titanium mononitride, pair made of a titanium-site vacancy and niobium at the titanium position, lowest-energy structure on the migration pathway
functional: r²SCAN
remark: not checked against measurements
relaxation volume: -0.5 Å³